Computed values

With HSE06 ΔSCF on r²SCAN+rVV10 geometries, we obtain for a C atom (bonded to 3 H and C; C-C 1.54 Å; one of 2 alike) of intact adsorbed AlEt3 on amorphous Al2O3 surface at a coverage of 7.2 F atoms per nm² (coverage 0.90 per nm²) (remark: not checked against measurements; one small patch, and a learned potential made the glass; the surface is metastable, as it has a lower form; partly dissociated, with a bond stretched by over 18%; a bond of the surface opens) a C 1s chemical shift ΔE_b against C with 3 H and one C as neighbours in a free triethylaluminium (TEAl) molecule of 0.05 eV.
With PBEsol ΔSCF on r²SCAN+rVV10 geometries, we obtain for a C atom (in CH3; bonded to 3 H, and to 3 Ru of the surface) of the adsorbed product of the step SiMe3* → SiMe2* + Me* (earlier: SiMe3(NMe2) dissociates at its bond to NMe2) on pristine Ru(0001) (coverage 0.99 per nm²) (remark: not checked against measurements; the product may have lower forms) a C 1s core-electron binding energy shift (ΔCEBE) from C with 3 H and one Si as bonded neighbours in an isolated DMATMS molecule, adsorbate-free work function added of -0.29 eV.
With HSE06 ΔSCF on r²SCAN+rVV10 geometries, we obtain for a C atom (in a molecule with no bond to the surface; bonded to 3 H and C; C-C 1.51 Å; one of 3 alike) of intact adsorbed Hf(NEtMe)4 on SiO2(101) (α-cristobalite, single SiOH: 4.9 nm⁻²) (coverage 0.61 per nm²) (remark: not checked against measurements; at best metastable, as a reacted form is lower) a ΔBE(C 1s) vs. C bonded to 3 H and 1 C in Hf(NEtMe)4(g) of -0.23 eV.
With HSE06 ΔSCF on r²SCAN geometries, we obtain for C on O's site next to Zr on Hf's site in monoclinic HfO2 (space group P21/c) (charge -2, on the O site with 4 Hf at 2.14 to 2.25 Å, atom: C with 1 Zr at 2.10 Å, 3 Hf at 2.10 to 2.16 Å and 3 O at 2.64 to 2.73 Å, part of the defect) (remark: such values missed their lab check) a C 1s BE shift referenced to the C_i defect with charge +4 of -12.48 eV.
Calculations on a C atom (bonded to 3 H and Si; one of 3 alike) of intact adsorbed SiMe3(NMe2) on Si(100)-(2×1), with one F on each dimer atom (coverage 0.85 per nm²) with PBEsol ΔSCF on r²SCAN+rVV10 geometries (remark: not checked against measurements) yield a shift in carbon 1s binding energy from its value for C bonded to 3 H and one Si in N,N-dimethyltrimethylsilylamine vapour of 0.57 eV.
Calculations on a C atom (bonded to H, 2 C and Ru, and to Mo of the surface; one of 2 alike) of intact adsorbed RuCp2 on bare Mo(110) (coverage 0.89 per nm²) with r²SCAN ΔSCF on r²SCAN+rVV10 geometries (remark: not checked against measurements; partly dissociated, with a bond stretched by over 18%) yield a work-function-corrected C 1s BE shift (adsorbate-free surface Φ added) relative to C bonded to H, 2 C and Ru in gas-phase Ru(C5H5)2 of -1.14 eV, an initial-state part of the C 1s shift (relative to C bonded to H, 2 C and Ru in gaseous RuCp2, after adding the adsorbate-free surface's work function) of 1.42 eV and a final-state (screening) part of the C 1s shift (relative to C bonded to H, 2 C and Ru in gaseous RuCp2, after adding the adsorbate-free surface's work function) of -2.56 eV.